Calculated properties

Q: What does rev-vdW-DF2 give for Al(CH3)3Br_ad → Al(CH3)3_ad + Br_ad on Al-terminated γ-TiAl (110) (remark: this method missed its lab check; only an estimate, as no saddle converged)?
A: The forward barrier Ea,fwd, referenced to the adsorbed reactant is 0.37 eV.

Q: What does r2SCAN+rVV10//rev-vdW-DF2 give for the reaction Ti(N(CH3)2)Cl2* → TiCl2* + N(CH3)2* on Si/Ti-terminated C54-TiSi2(131) (axes a < b < c) (remark: the same calculation in rev-vdW-DF2 missed its lab check)?
A: The forward barrier Ea,fwd, referenced to the adsorbed reactant is 1.26 eV.

Q: What does optB88-vdW//rev-vdW-DF2 give for the reaction CH2OH* → CH2* + OH* on Ru(0001) (remark: the same calculation in rev-vdW-DF2 missed its lab check)?
A: The forward barrier Ea,fwd, referenced to the adsorbed reactant is 0.53 eV.

Task: estimate the r2SCAN+rVV10//rev-vdW-DF2 result for the N(CH3)2 detachment step on Al–Rh-terminated RhAl(110) (AlCp(N(CH3)2)2* → AlCp(N(CH3)2)* + N(CH3)2*) (remark: the same calculation in rev-vdW-DF2 missed its lab check).
Answer: forward barrier Ea,fwd, referenced to the adsorbed reactant 1.11 eV and transition-state energy relative to the gas-phase reactant -2.25 eV

Q: What does optB88-vdW//rev-vdW-DF2 give for CH3NC(CH3)NCH2* → CH3CNCH3* + CH2N* on Al-terminated θ-CuAl2(001) (remark: the same calculation in rev-vdW-DF2 missed its lab check)?
A: The forward barrier Ea,fwd, referenced to the adsorbed reactant is 0.87 eV and the transition-state energy relative to the gas-phase reactant is -2.68 eV.

Q: What does RPBE//rev-vdW-DF2 give for the reaction Al(CH3CH(CH2)CH3)I2* → Al(CH3CH(CH2)CH3)I* + I* on Al/Sc-terminated Al3Sc(111)?
A: The forward barrier Ea,fwd, referenced to the adsorbed reactant is 0.10 eV and the transition-state energy relative to the gas-phase reactant is -0.87 eV.

Q: What does optB88-vdW//rev-vdW-DF2 give for the reaction Co(iPr-amd)* → Co* + iPr-amd* on Al/Co-terminated CoAl(110) (iPr-amd: N,N'-diisopropylacetamidinate) (remark: the same calculation in rev-vdW-DF2 missed its lab check; the program warned about an electronic state)?
A: The forward barrier Ea,fwd, referenced to the adsorbed reactant is 0.45 eV.

Task: estimate the RPBE//rev-vdW-DF2 result for the reaction cyclo[C(CH3)CH2CH2CHCH]* → MeCpH* + H* on Sc/Si-terminated ScSi(010) (axes c < a < b) (MeCpH: 1-methylcyclopentadiene) (remark: the program warned about an electronic state; the barrier may be too low, as DFT didn't follow the whole path).
Answer: forward barrier Ea,fwd, referenced to the adsorbed reactant 1.06 eV

Q: What does RPBE//rev-vdW-DF2 give for bond scission in Ta(CH3O)2(NH)* to give Ta(CH3O)(NH)* and CH3O* on the N-terminated ε-TaN(10-11) slab (remark: an earlier saddle may be higher)?
A: The forward barrier Ea,fwd, referenced to the adsorbed reactant is 1.22 eV.

Q: What does optB88-vdW//rev-vdW-DF2 give for the reaction COOH* → CO2* + H* on Ru/Si-terminated CsCl-type RuSi(110) (remark: the same calculation in rev-vdW-DF2 missed its lab check)?
A: The forward barrier Ea,fwd, referenced to the adsorbed reactant is 1.04 eV.

Task: estimate the optB88-vdW//rev-vdW-DF2 result for breakdown of CHC already adsorbed on Al-terminated RuAl(100) into CH* and adsorbed C (remark: the same calculation in rev-vdW-DF2 missed its lab check).
Answer: forward barrier Ea,fwd, referenced to the adsorbed reactant 1.74 eV

Q: What does r2SCAN+rVV10//rev-vdW-DF2 give for CH3N(C)CH2CCH(a) → CH3N(C)CH2C(a) + CH(a) on the nickel (111) surface (remark: the same calculation in rev-vdW-DF2 missed its lab check)?
A: The forward barrier Ea,fwd, referenced to the adsorbed reactant is 1.27 eV.

Task: estimate the RPBE//rev-vdW-DF2 result for the elementary step CH3CHCH* + * → CH3CCH* + H* on Al3Ti(110) with Al termination.
Answer: forward barrier Ea,fwd, referenced to the adsorbed reactant 0.90 eV

Q: What does rev-vdW-DF2 give for the reaction Mo(C6H6)* → Mo(cyclo[CCHCHCHCHCH])* + H* on Si-terminated tetragonal MoSi2(112) precovered with 9.7 Si per nm² (surface cell area 1.24 nm²) (remark: this method missed its lab check on clean surfaces' barriers; the surface itself rearranges; the layer rearranges into a lower form than its reference; the layer has a lower arrangement that the search missed; the barrier may be far too high, as the path may not begin at the reactant's lowest pose; counts from the reactant's rearranged layer; the top may be too high, as its layer is in a higher form than the reactant's; the barrier may be too low, as DFT didn't follow the whole path)?
A: The forward barrier Ea,fwd, referenced to the adsorbed reactant is 2.29 eV and the ETS − E(separately adsorbed products) is 2.00 eV.

Q: What does optB88-vdW//rev-vdW-DF2 give for the reaction ring-C6* → chain-C6* on Si-terminated NiSi2(111) (chain-C6: a chain of bare carbon atoms, ring-C6: a ring of bare carbon atoms) (remark: the same calculation in rev-vdW-DF2 missed its lab check; the surface itself rearranges)?
A: The forward barrier Ea,fwd, referenced to the adsorbed reactant is 0.65 eV.

Q: What does rev-vdW-DF2 give for the elementary step OSiO* + * → SiO* + O* on CoSi2(111) with Si termination (remark: this method missed its lab check)?
A: The forward barrier Ea,fwd, referenced to the adsorbed reactant is 1.37 eV.